{"compound": "Cu2CdSiS4", "space_group": "No. 31", "system": "uniaxially strained by +1.5% along [010]", "method": "r²SCAN", "remark": "without LO-TO splitting", "maximum zone-center phonon frequency (no LO-TO splitting) [1/cm]": 515}
{"compound": "CsRb2ScP2O8", "space_group": "No. 164", "method": "r2SCAN+D3(BJ)-ATM", "remark": "doubtful", "directional harmonic mean hole mass ⟨1/mh*⟩⁻¹ [m_0]": 2.757}
{"compound": "YPdRhGe2", "space_group": "No. 119", "method": "PBEsol", "single-crystal elastic constant C33 [GPa]": 216.8, "single-crystal elastic constant C44 [GPa]": 58.73, "directionally averaged bare plasma frequency [eV]": 3.682, "bare in-plane plasma frequency ωp,ab [eV]": 2.931, "Drude ħω_p (c-axis component) [eV]": 4.847, "orientationally averaged ρλ figure of merit [10⁻¹⁶ Ω m²]": 16.37}
{"compound": "Co2RuSi2", "space_group": "No. 139", "system": "+2% (001) biaxial strain", "method": "PBEsol+DMFT", "maximum PM-phase persistent d-shell moment [μB]": 0.415, "largest instantaneous d-shell magnetic moment [μB]": 1.559, "mass enhancement m*/m": 1.466}
{"compound": "Ga2Ge2O7", "space_group": "No. 12", "system": "in the unit cell of Sc2Ge2O7", "method": "HSE06", "average distance from each atom to its closest neighbor [angstrom]": 1.818, "average nearest-neighbor distance at the 6-coordinate Ga site [angstrom]": 2.101}
{"compound": "MgPd5", "space_group": "No. 65", "system": "under 4.5 GPa pressure", "method": "r²SCAN", "electronic DOS in a window of about ±0.2 eV centered on the Fermi energy [states/eV per atom]": 0.933}
{"compound": "ordered SnS1.25Se0.75", "space_group": "No. 156", "method": "rVV10", "formation energy [eV atom⁻¹]": -0.41}
{"compound": "La2PdCu", "space_group": "No. 225", "method": "BEEF-vdW", "Voigt-Reuss-Hill Poisson ratio ν_VRH": 0.368, "aggregate compressional wave velocity VP [km s⁻¹]": 3.345, "vt (polycrystal) [km s⁻¹]": 1.530, "θD^el [K]": 174.7}
{"compound": "NbVC", "space_group": "No. 11", "method": "PET-OMat-S (machine-learned potential)", "remark": "doubtful: the cell is unstable against strain in DFT", "bulk modulus B0 [GPa]": 202}
{"compound": "bct In", "system": "uniaxially strained by +0.8% along [110]", "method": "HSE06", "electronic DOS in a window of about ±0.2 eV centered on the Fermi energy [states/eV per atom]": 0.371, "⟨vF⟩ [10⁵ m/s]": 18.01}
{"compound": "FeNi2ZnN", "space_group": "P4/mmm", "method": "LAK", "electronic DOS in a window of about ±0.2 eV centered on the Fermi energy [states/eV per atom]": 0.446, "degree of spin polarisation around EF [%]": -32.39, "maximum local spin moment [μB]": 2.759}
{"compound": "Ti3Ru", "space_group": "No. 71", "system": "-1% (001) biaxial strain", "method": "r2SCAN+SOC", "electronic DOS in a window of about ±0.2 eV centered on the Fermi energy [states/eV per atom]": 1.006, "⟨vF⟩ [10⁵ m/s]": 2.743}
{"compound": "CuAsTe", "space_group": "No. 164", "method": "PBEsol", "remark": "without LO-TO splitting", "maximum zone-center phonon frequency (no LO-TO splitting) [1/cm]": 245}
{"compound": "MoPt3Zn2", "space_group": "No. 123", "method": "HSE06", "softest optical mode frequency at q = 0 (negative if unstable) [1/cm]": 53.40}
{"compound": "Ga7P6Sb", "space_group": "R3m", "method": "HSE06", "atomic volume [Å³/atom]": 21.5}
{"compound": "SrPbSO6", "space_group": "No. 149", "method": "HISS+SOC", "single-crystal elastic constant C33 [GPa]": 125.4, "single-crystal elastic constant C44 [GPa]": 41.40, "Voigt-Reuss-Hill Poisson ratio ν_VRH": 0.310, "aggregate compressional wave velocity VP [km s⁻¹]": 5.522, "vt (polycrystal) [km s⁻¹]": 2.898, "θD^el [K]": 409.8}